| crystal | symmetry | method | result |
|---|---|---|---|
| Fe2Pt3Cu2 | Cmmm | DFT (r2SCAN) | interband ε2 (0.5 eV) 66; interband ε2 (0.75 eV) 51; interband ε2 (1 eV) 38; interband ε2 (1.25 eV) 35; interband ε2 (1.5 eV) 30; interband ε2 (2 eV) 24 |
| Pd₂NiMn | No. 123 | DFT (r2SCAN) | mean Bader charge (Mn) 0.89 e; mean Bader charge (Ni) 0.08 e; mean Bader charge (Pd) -0.49 e |
| Sc2Ag12Al7 | P-3 | DFT (r2SCAN) | resistivity times mean free path along worst axis 22.9 ×10⁻¹⁶ Ω m² |
| Mn₂TlKCl₆ | No. 15 | r2SCAN+U+rVV10 | field gradient Vzz (Mn) -3.31 ×10²¹ V/m²; field gradient's asymmetry (Mn) 0.90; quadrupole coupling size (Mn) 26.4 MHz; highest NQR line (Mn) 7.10 MHz |
| GaIn₃Ba | No. 63 | DFT (r2SCAN) | colour CIELAB (L*) 82; colour CIELAB (a*) -2; colour CIELAB (b*) -5; colour CIELAB (C*) 5 |
| AlNi₂Mg₂ | No. 71 | DFT (r2SCAN) | colour CIELAB (L*) 80; colour CIELAB (a*) 1; colour CIELAB (b*) 4; colour CIELAB (C*) 4 |
| PbNa₂P₂O₇ | No. 2 | GW (G0W0 from r2SCAN) | theoretical least direct gap 7.02 eV; quasiparticle weight at valence top 0.81; quasiparticle weight at conduction bottom 0.85; theoretical band gap with spin-orbit coupling 6.70 eV; theoretical least direct gap with spin-orbit coupling 6.70 eV |
| Mg₄ScY | No. 216 | DFT (r2SCAN) | mean Bader basin volume (Y) 23.0 Å³; mean Bader basin volume (Sc) 19.6 Å³; mean Bader basin volume (Mg) 19.2 Å³ |
| M'-TaYO₄ | - | r2SCAN shifted to the HSE06 gap | refractive index at 589 nm (at 15° from c) 2.02; refractive index at 589 nm (along b) 2.05; refractive index at 589 nm (at 22° from a) 2.14 |
| AuIrCa₂N | No. 123 | DFT (r2SCAN) | colour CIELAB (L*) 79; colour CIELAB (a*) 1; colour CIELAB (b*) 1; colour CIELAB (C*) 2 |
| HgCuBaF₆ | No. 5 | DFT (r2SCAN) | volume 17 Å³/atom |
| Ir₃Ni | No. 187 | DFT (r2SCAN) | reflectance (450 nm) 67 %; reflectance (550 nm) 68 %; reflectance (633 nm) 69 %; reflectance (650 nm) 70 % |
| AgPdLaSi₂ | No. 119 | DFT (r2SCAN) | field gradient Vzz (La) 2.35 ×10²¹ V/m²; field gradient's asymmetry (La) 0.00; quadrupole coupling size (La) 11.7 MHz; highest NQR line (La) 2.51 MHz; field gradient Vzz (Pd) -0.62 ×10²¹ V/m²; field gradient's asymmetry (Pd) 0.00 |
| TiZnCu₂S₄ | No. 121 | DFT (r2SCAN) | electrons per atom (filled shells, S 3p) 4.9; band centre from the valence band top (filled shells, S 3p) -3.64 eV |
| RhCo₂V | No. 123 | DFT (r2SCAN) | formation energy -0.2 eV/atom |
| PuCaRbBr₆ | No. 163 | r2SCAN+rVV10 | nearest neighbours (Ca–Br) 2.88 Å; nearest neighbours (Pu–Br) 2.88 Å; nearest neighbours (Rb–Br) 3.37 Å |